First-principles data

| formula | space group | system | theory | remark | result |
|---|---|---|---|---|---|
| gas-phase reaction Hf(MeCp)2Me(OMe) + H2O → Hf(MeCp)Me(OH)(OMe) + MeCpH | - | - | PBE0-D3(BJ) | not checked against measurements; the barrier from the reactants' complex may be much higher | ΔH‡ (298 K), one step, relative to separated reactants 69.9 kJ/mol; activation entropy ΔS‡ at 298 K and 1 bar, elementary step, referenced to the isolated reactants -148 J/(mol K) |
| GaAs | F-43m | H interstitial at the As-core 30° Shockley partial dislocation, Burgers vector 1/6⟨112⟩, line along ⟨110⟩, glide plane (111), core structure: glide set, with its core atoms paired along the line, one defect per 16.0 Å of line | dielectric-dependent r2SCAN hybrid on r2SCAN geometries | the same calculation in r2SCAN missed its lab check in Si; includes the potential of a charged line, which depends on the cell | segregation energy from the bulk (charge state +1) to the dislocation core (charge state -1), Fermi level at mid-gap, sign chosen so that positive means attraction 1.44 eV |
| amorphous InGaZnO4 with 6.9×10¹⁴ OH/cm² | - | MoO2Cl2 adsorbed on a full inhibitor layer of aniline (bound by aniline + OH* → C6H6N* + H2O; 4.3 per nm²), 1.16 nm² cell | rev-vdW-DF2//r2SCAN+rVV10 | not checked against measurements; one patch of a glass that a learned potential made; the slab has a lower form | molecular adsorption energy, E(surface + molecule) − E(surface) − E(molecule) -0.50 eV |
| Cu in place of one Rh atom 2.2 Å below the stepped Rh(211) surface | - | - | r2SCAN+rVV10 on rescaled rev-vdW-DF2 geometries | the same calculation in rev-vdW-DF2 missed its lab check on pure metals; the slab may have a lower magnetic state | substitutional energy of Cu at the Rh site (μ_Cu and μ_Rh from the pure solids) 0.08 eV; solute segregation energy (zero at the corresponding site 4.5 Å deep, negative where this site is more stable) -0.32 eV |
| substitutional S on Si sites at the (112)[1-10] symmetric tilt grain boundary of C11b-MoSi2 | - | one solute atom per 0.82 nm² | RPBE | not checked against measurements | energy change on moving the solute from a substitutional site in bulk MoSi2 to the most stable segregation site -0.96 eV |
| AlBaGeF | P4/nmm | r2SCAN structure | PBEsol | - | G/A (ballistic) across (001) 0.00634 ×10¹⁵ S/m²; G/A (ballistic) across (100) 0.133 ×10¹⁵ S/m²; G/A (ballistic) across (110) 0.139 ×10¹⁵ S/m²; G/A (ballistic) across (101) 0.122 ×10¹⁵ S/m²; G/A (ballistic) across (111) 0.133 ×10¹⁵ S/m² |
| the aqueous cleavage of the Si-C bond of Si(CH2SiH3)2F-CH2SiH3 (a cluster model of SiC or SiCO) by HF | - | 3 further explicit waters, etchant at 1 mol/L, associative path | LC-ωPBE-D3(BJ)/SMD//B3LYP-D4 | this method missed its lab check; the change with temperature is unreliable | log10 of the per-bond transition state theory rate in s⁻¹ at 80 °C in 1 M etchant -14.4 |
| gaseous Mo(CO)3(NH3) | - | name: amminetricarbonylmolybdenum | binary-encounter-Bethe (BEB) theory on Hartree-Fock orbitals with an ωB97M-V threshold | not checked against measurements; Hartree-Fock's electronic state may differ from DFT's | peak electron-impact TICS 17.6 Å²; incident electron energy at maximum ionization cross section 82 eV |
| gaseous MoCl4(PMe3) | - | name: tetrachloro(trimethylphosphine)molybdenum | ωB97X-D3(BJ) | - | distance from the Mo centre to the nearest ligand Cl atom 2.261 Å; longest Mo(center)–Cl(ligand) distance 2.311 Å; Mo–P interatomic distance 2.503 Å; minimum Cl-Mo-Cl angle 97 °; θ_max(Cl–Mo–Cl) 119 °; smallest chlorine–molybdenum–phosphorus angle 83 ° |
| gas-phase dissociative electron attachment e⁻ + 1-C4H8 → allyl⁻ + CH3 | - | parent molecule: 1-butene, allyl: allyl radical | r2SCAN-D4//ωB97X-D3(BJ) | not checked against measurements | 0 K thermochemical limit for the reaction 2.39 eV |
| adsorbate-free Ru(0001) | - | O atom (bonded to 3 Ru of the surface) of the adsorbed product of the step OMe* → O* + CH3* (earlier: OMe is adsorbed alone), coverage 0.99 per nm² | r2SCAN ΔSCF on r2SCAN+rVV10 geometries | not checked against measurements; the product may have lower forms | core-level O 1s binding-energy shift (relative to O bonded to H and C in gaseous MeOH, after adding the adsorbate-free surface's work function) -3.71 eV; initial-state part of the O 1s shift (relative to O bonded to H and C in gaseous MeOH, after adding the adsorbate-free surface's work function) 2.01 eV; final-state (screening) part of the O 1s shift (relative to O bonded to H and C in gaseous MeOH, after adding the adsorbate-free surface's work function) -5.72 eV |
| gaseous ReO(OMe) | - | name: methoxooxorhenium | CCSD(T)//ωB97X-D3(BJ) | not checked against measurements | first vertical ionization energy 8.06 eV; adiabatic ionization energy (AIE) 8.02 eV; EA_v 1.45 eV; electron affinity E(optimized neutral) − E(optimized anion) 1.72 eV; vertical detachment energy (VDE) of the anion 1.85 eV |
| c-In2O3 | - | interstitial N, charge 0, spin 1/2, about C1 symmetry, nucleus: In with 5 O at 2.11 to 2.21 Å and 1 N at 2.40 Å, 2.4 Å from the atom with the most spin | HSE06 | - | local spin population from Voronoi analysis 0.028 electrons; atomic s spin population ρ_s (PAW sphere) 0.008 electrons; atomic p spin population ρ_p (PAW sphere) 0.012 electrons; integrated d spin density inside the atomic PAW sphere 0.010 electrons |
| AlH(N(CH3)2) adsorbate on Mo(110) | - | - | rev-vdW-DF2 | a bond is so stretched that an adsorbate may be little more than its pieces | Bader charge on the adsorbate (net) -0.21 e; ΔWF on adsorption, 1.12 nm² per adsorbate -0.76 eV; highest harmonic vibrational frequency of the adsorbate 2965 cm⁻¹ |
| pair of neutral Mg and Y atoms in vacuum | - | lowest electronic state found, spin-unrestricted | scalar-relativistic r2SCAN | - | ⟨S**2⟩ at r = 1.8 Å 1.83; ⟨S**2⟩ at r = 2 Å 1.85; ⟨S**2⟩ at r = 2.2 Å 1.86; ⟨S**2⟩ at r = 2.4 Å 3.76; ⟨S**2⟩ at r = 2.6 Å 3.76; ⟨S**2⟩ at r = 2.8 Å 3.76 |
| InN | P63mc | substitutional Sn on the In site at the (10-10) IDB*, charge +1 | PBEsol on r2SCAN geometries | not checked against measurements | segregation energy at the site closest to the fault plane (negative = bound) 0.030 eV; segregation energy at the lowest-energy site near the fault (negative = bound) -0.089 eV |
| amorphous In-Ga-Zn oxide (In:Ga:Zn = 2:1:1) | - | mean spectrum of 8 random O atoms, defect-free, quenched sample 4, 1 eV broadening, energy scale calibrated to ZnO's measured peak | LAK with a full core hole on r2SCAN geometries | such values missed their lab check; a learned potential made the glass | photon energy at which the O K-edge absorption cross section first reaches 0.25 Mb 531.62 eV; normalized first moment of the O K-edge XAS spectrum over 528–548 eV 538.45 eV; position of the 1st of 2 absorption peaks at the O K edge 533.3 eV; hν at the 2nd of 2 O K-edge absorption maxima 537.7 eV |
| amorphous HfO2 with 6.7×10¹⁴ OH/cm² | - | (cyclopentadienyl)tris(dimethylamido)hafnium adsorbed on a full inhibitor layer of aniline (bound by aniline + OH* → C6H6N* + H2O; 4.2 per nm²), 1.19 nm² cell | transition-state theory on HSE06-D3(BJ)//r2SCAN+rVV10 | not checked against measurements; one patch of a glass that a learned potential made; with estimated vibrations | base-10 logarithm of the rate constant for desorption of the intact molecule in s⁻¹ at 150 °C 11.0; base-10 logarithm of the rate constant for desorption of the intact molecule in s⁻¹ at 250 °C 12.6 |
| V_O in a-In-Zn-O (In:Zn = 2:1) | - | 168-atom sample no. 1 | HSE06 (relaxed in HSE06) + transition-state theory with r2SCAN prefactors | a learned potential made the glass; not checked against measurements | E_a from an Arrhenius fit of the defect diffusivity over 100–400 °C, charge state +2 0.85 eV; log10 of the diffusion pre-exponential factor D_0 in cm²/s, charge state +2, 100 to 400 °C -0.4 |
| one Ta atom on free-standing monolayer h-BN with a single B vacancy, at 6% biaxial tension | - | at the transition state for passing through | r2SCAN+rVV10 | - | distance of the atom from the monolayer mid-plane 0.00 Å; Bader effective charge of Ta, positive for electron loss 1.62 e; atomic moment of tantalum by Hirshfeld analysis 0.00 Bohr magnetons; N↑ − N↓ 0 Bohr magnetons; closest Ta–N distance 1.90 Å; ΔE_def(sheet) 0.55 eV |
| P-4m2 phase of Si3Ge in which arsenic substitutes for 4.17% of the silicon atoms (1.5×10²¹ dopants per cm³) | - | ordered alloy, periodic array of neutral dopants, site beside 2 Si and 2 Ge, at the undoped r2SCAN lattice, site symmetry mm2, no spin-orbit coupling | HSE06 on r2SCAN geometries | not checked against measurements; another form is close in energy, and other methods may prefer it; the sampled k-points may miss some valleys | Fermi energy measured from the bottom of the conduction band 0.496 eV |
| (Mg, Zr)-codoped w-GaN with Mg on 8.33% and Zr on 8.33% of cation sites | - | stress-free, one quasi-random Ga40Mg4Zr4N48 cell | HSE06 | not checked against measurements | static k value perpendicular to the c-axis at fixed strain 9.85; ε_zz (static, z ∥ c) at constant strain 12.12 |
| Lu-substituted wurtzite Al0.67Sc0.33N (12.5% cation-site substitution) | - | stress-free, one quasi-random Al26Sc16Lu6N48 cell | HSE06 | not checked against measurements | unit-cell edge length a 3.359 Å; unit-cell dimension along the c axis 4.980 Å |
| gaseous Ga(OSiH3) | - | name: (siloxo)gallium | r2SCAN-D4//ωB97X-D3(BJ) | not checked against measurements; more diffuse functions might bind the anion more; the ion is at best metastable | electron affinity E(optimized neutral) − E(optimized anion) 0.14 eV; vertical detachment energy (VDE) of the anion 0.33 eV |
| pair of neutral Be and Au atoms in vacuum | - | lowest electronic state found, spin-unrestricted | scalar-relativistic r2SCAN | - | number of unpaired electrons (n_α − n_β) at r = 1.6 Å 1; number of unpaired electrons (n_α − n_β) at r = 1.8 Å 1 |
| gas-phase reaction Ga(Me-amd) → Ga + Me-amd | - | Me-amd: N,N'-dimethylacetamidinato | r2SCAN-D4//PBE0-D3(BJ) | not checked against measurements | bond-breaking enthalpy at 298 K 341.3 kJ/mol |
| amorphous Al2O3 with 7.2×10¹⁴ OH/cm² | - | reaction O-H* + AlMe2(OiPr) → O-AlMe2* + iPrOH (AlMe2(OiPr) = isopropoxodimethylaluminium) at a full inhibitor layer of acetic acid (bound by AcOH + OH* → C2H3O2* + H2O; 5.4 per nm²), less one molecule per cell,, 1.11 nm² cell, gas at 10 Pa | transition-state theory on optB88-vdW//r2SCAN+rVV10 | not checked against measurements; one patch of a glass that a learned potential made; the reference layer relaxed to a lower form; the slab has a lower form; with estimated vibrations | common logarithm of the net per-site reaction rate in s⁻¹ at 150 °C, competition from other reactions ignored -6.5; common logarithm of the net per-site reaction rate in s⁻¹ at 250 °C, competition from other reactions ignored -4.1; common logarithm of the net per-site reaction rate in s⁻¹ at 350 °C, competition from other reactions ignored -4.1 |
| In-substituted wurtzite AlN (8.33% cation-site substitution) | - | (0001) film at -2% biaxial strain, one quasi-random Al44In4N48 cell | r2SCAN | not checked against measurements | stiffened longitudinal acoustic velocity along c 10.71 km s⁻¹ |
| amorphous SiO2 with 4.1×10¹⁴ OH/cm² | - | reaction O-H* + WF6 → O-WF5* + HF at a full inhibitor layer of acetic acid (bound by AcOH + OH* → C2H3O2* + H2O; 3.4 per nm²), 1.45 nm² cell | optB88-vdW//r2SCAN+rVV10 | not checked against measurements; one patch of a glass that a learned potential made; the slab has a lower form | transition-state energy relative to the separated reactants 1.40 eV; activation energy from the adsorbed state 1.91 eV; change in transition-state energy on inhibition, inhibited minus uninhibited, most favourable site on each surface 1.29 eV; final-state energy with products adsorbed, relative to reactants at infinite separation 0.50 eV; ΔE_r for non-interacting reactants going to non-interacting products 0.76 eV |
| gaseous CrO2F2 | - | name: difluorodioxochromium | ωB97M-V//ωB97X-D3(BJ) | not checked against measurements; unsure, as CCSD(T) disagrees; the double hybrid and the other functionals disagree; spin-contaminated | first vertical ionization energy 12.87 eV; adiabatic ionization energy (AIE) 12.44 eV |
| the aqueous cleavage of the Si-H bond of Si(GeH3)(SiH3)2-H (a cluster model of SiGe) by F⁻ | - | 3 further explicit waters, etchant at 1 mol/L, associative path | LC-ωPBE-D3(BJ)/SMD//B3LYP-D4 | this method missed its lab check | Gibbs energy of activation at 25 °C taken as the largest increase from the reactants or any preceding minimum 136.2 kJ/mol; log10 of the per-bond transition state theory rate in s⁻¹ at 25 °C in 1 M etchant -11.1 |
| a-InGaZnO (In:Ga:Zn = 2:1:2) | - | In atom (neighbours O at 1.99, 2.02, 2.10 and 2.10 Å; nearest metal Zn at 3.17 Å; 3.18 Å from the defect) at interstitial H (charge 0; as H on metal; nearest metals Zn at 1.7 Å, Zn at 2.8 Å, Ga at 2.9 Å, In at 3.2 Å and In at 3.3 Å) | HSE06 on r2SCAN geometries | a learned potential made the glass; the structure isn't a minimum in HSE06; this method's Ga and In couplings were 30 to 70% too small in two measured radicals; the isotropic part lacks core polarization; this form is never the stable one in HSE06 | isotropic ¹¹⁵In HFCC -20.4 MHz; smallest-magnitude principal value of the ¹¹⁵In hyperfine tensor -19.7 MHz; intermediate-magnitude principal value of the ¹¹⁵In hyperfine tensor -20.2 MHz; largest-magnitude eigenvalue of the In-115 hyperfine matrix -21.2 MHz |